Simulation summary

When the reaction Ru(EtCp)(NC4H4) → C11H12NRu* + H* (by C-H scission; Ru(EtCp)(NC4H4) = (ethylcyclopentadienyl)(pyrrolyl)ruthenium) at a full inhibitor layer of aniline (bound by aniline → C6H6N* + ½ H2; 5.4 per nm²), less one molecule per cell, on clean copper (111) surface (simulation cell cross-section 1.48 nm²) is calculated with r²SCAN+rVV10, the qB(reacting Cu, TS) from Bader charge analysis is 0.05 e, the qB(reacting C, TS) from Bader charge analysis is -0.35 e and the qB(reacting H, TS) from Bader charge analysis is -0.06 e.